aqueous [In(NH3)4(H2O)2]³⁺, octahedral, singlet by ωB97M-V/SMD//B3LYP-D4 with no outer waters → lowest Wiberg bond order from In to ammonia 0.38, highest Wiberg bond order from In to ammonia 0.39, Wiberg bond index (WBI) of the In–water bond 0.27